Calculated properties

- Ir(111) with a quarter monolayer of O adsorbed at fcc hollows in a (2×2) pattern, surface Ir atom (bonded to 9 Ir, and to Cl and Nb of the adsorbate; 1.2 Å below the adsorbate-free surface's top heavy atom) beside reacted NbCl5 (split into Cl4Nb (on Ir and O) and Cl (on Ir)), coverage 0.98 per nm²: r2SCAN+rVV10 (remark: other products may be lower) min. Ir-Ir bond distance 2.70 Å, longest Ir–Ir bond length 2.77 Å, Ir–Cl(ads) bond length 2.42 Å, Ir–Nb(ads) bond length 3.18 Å
- cassiterite (SnO2), point defect Ni_Sn, net spin 0 μB at charge 0 and 1 μB at charge -1, in a metastable form at charge -1: HSE06 + one-dimensional multiphonon theory (remark: other routes probably dominate; depends on where the coupling is taken; such values missed their lab check badly, and real capture can be far faster) hole-capture cross section of the -1 charge state at 300 K, direct multiphonon process 1.1e-19 cm², hole-capture cross section of the -1 charge state at 150 K, direct multiphonon process 1.7e-19 cm², hole-capture cross section of the -1 charge state at 450 K, direct multiphonon process 9.8e-20 cm², hole capture coefficient Cp at 300 K by direct multiphonon capture, initial charge state -1 1.1e-12 cm³/s, local Arrhenius activation energy of the cross-section for capturing a hole at charge -1, near 300 K -0.01 eV
- rearranged form of amorphous InGaZnO4 with OH, then modified (OH replaced by Cl: 5.2 per nm²), recoil ejection of GaCl from the surface, kick along the outward normal to the group GaCl as a whole with ligands that it shared with its neighbours, which has 3 Ga-O and 1 Cl-In bonds to the surface and whose Ga lies 3.27 Å below the highest atom, 1.16 nm² cell at 0 K: r2SCAN molecular dynamics (remark: not checked against measurements; a learned potential made the glass) estimated final outward KE of escaped GaCl following a recoil of 15.49 eV 1.60 eV
- a-In–Ga–Zn–O with cation ratio In:Ga:Zn = 1:4:1, O atom (bonded to 2 Ga and 1 Zn at 1.83 to 2.03 Å), defect-free, quenched sample 7: r2SCAN with semicore states (remark: such values missed their lab check; a learned potential made the glass) ¹⁷O quadrupolar coupling constant C_Q 5.02 MHz
- 2H-AlN, Ga_Al-Ca_Al, charge 0, spin 1/2, about C1 symmetry, nucleus: Ca with 5 N at 2.18 to 2.92 Å, part of the defect, 2.22 Å from the atom with the most spin: r2SCAN on HSE06 geometries (remark: the isotropic part lacks core polarization) ⁴³Ca Fermi contact coupling -5.54 MHz, anisotropic ⁴³Ca hyperfine constant b (A∥ = a + 2b) -8.11 MHz
- V2N (P-31m), point defect Si_N, the lowest of the inequivalent sites, rich limits set by the pure elements or spontaneous vacancies, ignoring other compounds: PBEsol on r2SCAN geometries (remark: not checked against measurements) solution energy of Si under V-rich conditions, relative to bulk Si 2.40 eV, solution energy of Si under N-rich conditions, relative to bulk Si 5.77 eV
- ZnMgSe2 (P-4m2), point defect B_Se, an ordered alloy: r2SCAN+rVV10 (remark: the spin is unsure; this charge state isn't settled) m_loc(B), q = -1, PAW-sphere projection 0.55 Bohr magnetons, m_loc(B), q = -2, PAW-sphere projection 0.29 Bohr magnetons
- HfZrO4 (Pc), Al on Hf's site next to Ti on Hf's site, an ordered alloy, in its lowest form at each charge: HSE06 hybrid DFT (remark: the supercell may bias an open shell's anisotropy; not checked against measurements) hydrostatic strain-induced shift in formation energy for charge state q = -2 at ΔV/V = -1.5%, with EF at the valence band maximum -18 meV, hydrostatic strain-induced shift in formation energy for charge state q = -2 at ΔV/V = +1.5%, with EF at the valence band maximum 2 meV, formation enthalpy change of the defect in charge state -2 with -2% equibiaxial strain in the (001) plane, Fermi energy at the valence-band edge -108 meV, formation enthalpy change of the defect in charge state -2 with +2% equibiaxial strain in the (001) plane, Fermi energy at the valence-band edge -118 meV, formation energy relative to the unstrained crystal at -1% strain under [100] uniaxial stress, charge -2, Fermi energy at the valence band edge 2 meV, formation energy relative to the unstrained crystal at +1% strain under [100] uniaxial stress, charge -2, Fermi energy at the valence band edge -27 meV
- corundum (Al2O3), F_O-C_Al, charge +3, C1 symmetry: HSE06 at r2SCAN's lattice interatomic distance d_C–O from the defect C, averaged over 3 adjacent O atoms 1.292 Å, interatomic distance d_F–Al from the defect F, averaged over 2 adjacent Al atoms 1.863 Å
- 4H-SiC (P63mc), C on Si's site next to interstitial C, 4H polytype, charge +1, spin 1/2, on the quasi-cubic site of Si, about Cs symmetry, nucleus: Si with 4 C at 1.86 to 1.89 Å, 2.6 Å from the atom with the most spin, mean of 2 alike: PBEsol on HSE06 geometries (remark: the isotropic part lacks core polarization) ²⁹Si isotropic hyperfine coupling constant -49.7 MHz, ²⁹Si anisotropic hyperfine parameter b (with A∥ = a + 2b) -2.62 MHz
- WC (P-6m2), WC-type structure, in uniaxial strain normal to (0001), lateral lattice held: r2SCAN meta-GGA (remark: past the first instability in r2SCAN) in-plane normal stress along [2-1-10] at maximum stress (tension positive) 21.8 GPa, in-plane normal stress perpendicular to [2-1-10] at maximum stress (tension positive) 21.8 GPa, d_min(W–C) at peak stress (neighbor pairs of the unstrained lattice) 2.46 Å, longest W-C distance at maximum stress among pairs that are neighbours in the undeformed lattice 2.46 Å
- a-In–Ga–Zn–O with cation ratio In:Ga:Zn = 5:1:3, O atom (bonded to 3 In; 3.99 Å from the defect) at interstitial H (charge -1; as H on metal; nearest metals Zn at 1.7 Å, In at 1.9 Å, Zn at 2.6 Å, In at 3.2 Å and In at 3.3 Å): HSE06 on r2SCAN geometries (remark: such values missed their lab check; a learned potential made the glass; usually not the lowest form at this charge; includes a lasting rearrangement of the glass) ¹⁷O quadrupolar coupling constant C_Q 4.30 MHz
- clean Ge(001)-2×1, reaction Si2H6(g) → Si2H5* + H* (dissociative adsorption; Si2H5 goes to the P atom and H to the Ge atom) at the two atoms of one dimer (bare Ge and bare P), 2.56 nm² cell: r2SCAN+rVV10 transition-state interatomic distance of the Si–P bond made in the reaction 2.67 Å, transition-state interatomic distance of the H–Ge bond made in the reaction 1.71 Å, R(Si-H) in the transition-state geometry, bond broken 1.70 Å, lower bound on ν_imag at the transition state 170 cm^-1
- gas-phase reaction Hf(CH3)2Cp2 + Si(NH2)4 → Hf(CH3)2(NH2)Cp + Si(NH2)3(cyclo[CHCHCHCHCH]), second reactant: a molecular model of an amino group; surface modeled: silicon nitride: ωB97X-D3(BJ) r(Hf–N) for the bond formed in the first product 2.04 Å, Hf-N Mayer BO (bond formed, product 1) 1.13, Hirshfeld atomic charge of hafnium in product 1 0.65 e, length of the newly formed Si–C bond in the second product 1.91 Å, Mayer bond index for the Si-C bond formed in the second product 0.92, Hirshfeld atomic charge of Si in the second reaction product 0.45 e
- wurtzite GaN (P63mc), B on Ga's site next to interstitial Li, charge +1, Cs symmetry, local vibrational mode: the 2nd highest of 9: HSE06 at r2SCAN's lattice (remark: may lie within the host's longitudinal optical band) harmonic wavenumber 782 cm^-1
- W_In defect near the interface between amorphous HfO2 and the amorphous In3GaZn2O8 beneath it, 0.7 Å into the amorphous In3GaZn2O8 from interface 2, at a site bonded to 6 O: HSE06 hybrid DFT (remark: one site in one model; one charge is only metastable; the glass itself may hold the carrier; not converged with the cell's size) +2/+1 trap level above the valence band edge of amorphous In3GaZn2O8 2.36 eV, energy from the +2/+1 transition level up to the amorphous In3GaZn2O8 CBM -0.09 eV, +2/+1 trap level above the valence band edge of amorphous HfO2 2.35 eV, energy from the +2/+1 transition level up to the amorphous HfO2 CBM 3.21 eV